| crystal | case | method | remark | solution energy (taking up rock-salt SrO and giving off hexagonal La2O3) [eV per Sr] |
|---|---|---|---|---|
| free-standing 6-cation-layer film of hexagonal P-3m1 La2O3 with (0001) faces | hkl referred to a 3.9×3.9×6.1 Å cell, p(2×2) surface cell, clean surfaces, 2 Sr substituting La and 1 O vacancy per 53 Å², dopants in the topmost cation layer | one-shot HSE06 on r2SCAN+rVV10 orbitals and geometries | not checked against measurements | 0.468 |